DFT results

The (110) surface of ScAgZn2 (space group F-43m) (4.5 Å film) was studied in DFT-r2SCAN, where its electron work function equals 4.07 eV.
The (11-20) surface of Ca₄Ag₂InGa (space group R-3m, #166) (film 5.2 angstroms in thickness) was studied in DFT-r2SCAN, where its electron work function equals 3.03 eV.
The (11-20) surface of In6Sn (space group R-3) (14.0 Å film) was studied in DFT-PBEsol, where its electron work function equals 3.96 eV.
Within WC, a (11-20) slab of Sc₂SnN (≈10-Å-thick layer with the outermost Sc substituted by Al, indices in the ordered crystal's lattice basis) is found to have an electron work function of 4.18 eV.
Within DFT-HSE06, the (100) surface of Mg₃Ir₂Cu (space group Cmmm, #65) (film 8.6 angstroms in thickness) is found to have an electron work function of 3.73 eV.
Within LAK, the (100) surface of AuSnAs (space group C2) (6.7 Å film) is found to have an electron work function of 4.40 eV.
The (110) surface of IrPtSi (space group F-43m, #216) (film 11.9 angstroms in thickness) was studied in DFT (LDA), where its electron work function equals 5.39 eV.
Within DFT-r2SCAN, the (100) surface of Co₂Pd₂Ni₃ (space group Imm2, #44) (film 3.9 angstroms in thickness) is found to have an electron work function of 4.42 eV.
The (110) surface of L21 TiCo₂Si (film 8.0 angstroms in thickness) was studied in DFT (LDA), where its electron work function equals 4.65 eV.
A sheet of ZrTe2 (space group R-3m) (1 layer) was studied in HSEsol+SOC (remark: doubtful), where its electron work function equals 4.88 eV.
Within TASK, the (100) surface of FrAlGe (space group P4/nmm, #129) (film 10.8 angstroms in thickness) is found to have an electron work function of 1.78 eV.
The (11-20) surface of Mg3Ga (space group P-6m2) (4.8 Å film) was studied in DFT-PBEsol, where its electron work function equals 3.52 eV.